Calculated properties

r2SCAN+rVV10 gives trimethylaluminium adsorbed on a full inhibitor layer of bis(dimethylamino)dimethylsilane (bound by SiMe2(NMe2)2 → SiC4H12N* + C2H6N*; 1.3 per nm²), less one molecule per cell, on W (110), bare (in-plane cell area 1.48 nm²) a shortest distance from the molecule's Al to the surface's W of 2.74 Å, a height of the precursor's Al above the undisturbed layer's top heavy atom of -1.3 Å and a net Bader charge of the adsorbed molecule of 0.03 e.